cubic zirconium nickel antimonide Zr₃Ni₃Sb₄(110) surface (I4̄3d) by RPBE -> adsorption energy of C by RPBE 2.18 eV
trigonal Mg₃Se₂S (P3̄m1) by r2SCAN+rVV10 -> volume 19 Å³ per atom
alpha-bismuth tetratitanate(100) surface by band alignment in G0W0 (on r2SCAN's bands) -> ionisation energy by G0W0 at the most stable face 7.15 eV, electron affinity by G0W0 3.33 eV
LaBiAl2O6 (Pmc21) by HSE06 hybrid DFT -> calculated least direct gap 5.12 eV, density 7.56 g/cm³, energy above competing phases 46 meV/atom
orthorhombic Cu₂O₃ (copper(III) oxide) (Fdd2) by r2SCAN+U+rVV10 -> calculated least direct gap 0.38 eV
Ni3P (Pnma), (101) surface, no spin by r2SCAN+rVV10 -> surface energy 2.2 J/m²
L12 Ni₃Pd(110) surface by r2SCAN meta-GGA -> surface energy 2.1 J/m²
tetragonal MnN (manganese mononitride) (P4̄m2) by r2SCAN meta-GGA (remark: the magnetic order is undecided) -> largest atomic moment 2.45 μB, magnetisation 0.00 T, size of the spin polarisation at Fermi level 0.00 %, lead of parallel spins over the best other order -100.8 meV per magnetic atom [measured: MnN (θ, tetragonally distorted rocksalt, I4/mmm): ordered moment 3.3 μB (for Mn, 298 K, neutron powder diffraction)]
CaH2 (Fm-3m) by a search for surface states (r2SCAN) -> calculated reach of empty surface states into the gap 0.00 eV, calculated reach of filled surface states into the gap 0.00 eV, calculated part of the gap that surface states fill 0.00 eV
tetragonal magnesium beryllium telluride MgBe₃Te₄ (I4̄2m) by r2SCAN+rVV10 -> density 4.66 g/cm³, energy above competing phases 48 meV/atom, cohesive energy 3.48 eV/atom
orthorhombic Cs₂Ca₂SbAs (Pmma) by r2SCAN+rVV10 -> net moment 0.0 μB per atom
AgAl5S8 (P-42m) by r2SCAN+rVV10 -> bulk modulus 46 GPa
hexagonal intermetallic Pt₆Ga₅Sn (P6̄2m) by DFT (PBEsol) -> bulk modulus 155 GPa
orthorhombic CsPrTeCl₂ (Pnma) by r2SCAN+rVV10 -> density-of-states mass of the electrons 1.26 mₑ, density-of-states mass of the holes 2.51 mₑ, electrons' least distance to the next band, among the states near their edge 0.00 eV, electron mass in the lightest direction 0.37 mₑ, electron mass in the heaviest direction 6.66 mₑ, distance from the electrons' edge to the other spin's 0.00 eV
cubic silver vanadium selenide Ag₃VSe₄ (P4̄3m) by r2SCAN meta-GGA -> bulk modulus 22 GPa
Rb2Na4Ba6Sr3Te12 (P-3m1) by rev-vdW-DF2 -> density 4.50 g/cm³, energy above competing phases 46 meV/atom
hexagonal Ta₄CN₃ (P6̄m2) by r2SCAN meta-GGA -> density 14.78 g/cm³, energy above competing phases 102 meV/atom, cohesive energy 7.81 eV/atom, states at Fermi level 0.44 per eV per atom
Y4Rh3Pt9 (R-3m) by r2SCAN meta-GGA -> density 13.94 g/cm³, energy above competing phases 42 meV/atom, cohesive energy 6.15 eV/atom, states at Fermi level 0.72 per eV per atom
Ru3Ir2ZnSi4 (C2/m), interstitial H by r2SCAN meta-GGA -> change of the cell's net moment with one H atom added 0.00 μB
PbS (Cmcm) by HSE06+D3 -> calculated least direct gap 1.61 eV, calculated band gap with spin-orbit coupling 1.21 eV, density 8.08 g/cm³, energy above competing phases 15 meV/atom [measured: PbS (Fm-3m): density 7.5 g/cm³ (300 K); PbS (phase not stated): band gap 0.41 eV (direct, bulk); PbS (rocksalt, Fm-3m): smallest direct gap 0.41 eV (300 K)]
monoclinic hafnium zirconium tin oxide HfZr₃Sn₄O₁₂ (Pc), nitrogen on the oxygen site by the study of a defect (r2SCAN+rVV10, against HSE06's band edges) -> defect's formation energy in mid-gap, under the growth that favours it 1.91 eV
orthorhombic vanadium iron boride VFe₃B₄ (Pmm2) by r2SCAN meta-GGA -> density 6.51 g/cm³, energy above competing phases 39 meV/atom, cohesive energy 5.84 eV/atom, states at Fermi level 0.42 per eV per atom
tetragonal potassium mercury thallium telluride K₉Hg₅TlTe₅ (I4̄) by r2SCAN meta-GGA -> shear modulus 10 GPa, Young's modulus 24 GPa
tetragonal sodium iridium silicide NaIr₂Si₂ (P4/mbm) by r2SCAN meta-GGA -> density 10.74 g/cm³, energy above competing phases 157 meV/atom, cohesive energy 5.44 eV/atom, states at Fermi level 0.22 per eV per atom
monoclinic MgZn₂SnPN₅ (P2₁) by r2SCAN+rVV10 -> volume 12 Å³ per atom
orthorhombic Ba₂AlSbTe₂ (Pnma) by r2SCAN+rVV10 -> net moment 0.0 μB per atom
monoclinic cesium scandium telluride CsSc₁₀Te₁₂ (P2/m) by r2SCAN+rVV10 -> volume 30 Å³ per atom
Sr2SF2 (P-3m1) by r2SCAN+rVV10 -> volume 20 Å³ per atom
tetragonal intermetallic Hf₃Os₂Au₂ (P4/mmm) by r2SCAN meta-GGA -> energy of formation -0.7 eV per atom
monoclinic TlBa₂SbO₆ (C2/m) by r2SCAN meta-GGA -> energy of formation -2.1 eV per atom
WMnFeAl (F-43m), (210) surface, no spin by r2SCAN meta-GGA -> surface energy 3.7 J/m²
Cs2SiTe3 (C2/m) by r2SCAN meta-GGA -> shear modulus 4 GPa, Young's modulus 11 GPa